In1 Sn7 in I-42m, no. 121 / GGA-PBEsol / heat of formation: 0.0 eV atom⁻¹
N5 V2 W3 in P-6m2, no. 187 / HSE (remark: doubtful: it includes the strain energy of another functional's geometry) / heat of formation: -0.6 eV atom⁻¹
Ge1 Ir2 Si3 in Pm, no. 6 / PET-OMat-S (machine-learned potential) / heat of formation: -0.4 eV atom⁻¹
Ag2 Sc3 Zn1 in P4/mmm, no. 123 / AM05 / heat of formation: -0.3 eV atom⁻¹
CsK3Au2Sb2 in Pm / LDA (remark: doubtful: it includes the strain energy of another functional's geometry) / heat of formation: -0.5 eV atom⁻¹
Pb6 Se7 Sn1 in R-3m, no. 166 / GGA-PBEsol / heat of formation: -0.5 eV atom⁻¹
B2 Ba1 Rh3 in P6/mmm, no. 191 / r²SCAN+SOC / heat of formation: -0.5 eV atom⁻¹
Br2 I1 O1 Ta1 in C2/m, no. 12 / LDA (remark: doubtful: it includes the strain energy of another functional's geometry) / heat of formation: -1.7 eV atom⁻¹
In2Ga3AlN6 in P3m1 / PET-MAD-S 1.6 (machine-learned potential) / heat of formation: -0.6 eV atom⁻¹
NiSe6Br2 in P-1 / vdW-DF / heat of formation: -0.2 eV atom⁻¹
BaS3 in Aea2 / PET-OMAD-S (machine-learned potential) / heat of formation: -1.1 eV atom⁻¹
Al2 Bi4 Sn1 Zn1 in I-42m, no. 121 / HSE / heat of formation: 0.0 eV atom⁻¹
C4 Ti4 V1 in I4/m, no. 87 / GGA-PBEsol / heat of formation: -0.8 eV atom⁻¹
Hf4 Nb4 Ni1 Pd3 in I4mm, no. 107 / WC (remark: doubtful: it includes the strain energy of another functional's geometry) / heat of formation: -0.4 eV atom⁻¹
Li2 O5 Sc2 Se2 Sr3 in I4/mmm, no. 139 / r²SCAN+D3(BJ) / heat of formation: -3.0 eV atom⁻¹
I1 Na1 O6 Sr2 in R-3, no. 148 / r²SCAN+D4 / heat of formation: -2.1 eV atom⁻¹